DFT results

Compound & Space group & System & Method & Formation energy [eV/atom] & lab value \\
\hline
BeO$_{6}$V$_{2}$ & C2/c & - & r2SCAN & -2.60 & - \\
CdRhO3 & R-3 & - & r2SCAN & -1.00 & - \\
InKTe$_{2}$ & I$\bar{4}$2d & - & HSE06 & -0.80 & - \\
Rb4Pb3P4S15 & P1 & - & r2SCAN & -0.78 & - \\
CrVO4-type VPO4 & Cmcm & - & r2SCAN+rVV10 & -2.60 & - \\
Li5Co2Al3 & P4/mmm & - & PBE & -0.26 & - \\
t-hafnium dioxide & - & - & r2SCAN & -3.75 & HfO2 (phase not stated): formation enthalpy -1146 kJ/mol \\
AlNaS$_{4}$Si & I$\bar{4}$ & - & PBE & -0.98 & - \\
Ni$_{5}$Te$_{3}$ & I4/mmm & - & r2SCAN+rVV10 & -0.10 & - \\
Ba2MgSi2O7 & C2/c & - & HSE06 & -3.08 & - \\
YMnCo4 & P-6m2 & - & r2SCAN & -0.13 & - \\
Ca3Mg2 & R-3m & - & r2SCAN+rVV10 & -0.04 & - \\
Pr2CuSb4 & P-4m2 & - & r2SCAN+rVV10 & -0.88 & - \\
AuBi$_{2}$Cl$_{3}$S$_{2}$ & C2/m & - & vdW-DF3-opt2 & -0.67 & - \\
ZrPS & P4/nmm & no spin & r2SCAN & -1.41 & - \\
GdAuSb & P63/mmc & - & r2SCAN+rVV10 & -0.97 & - \\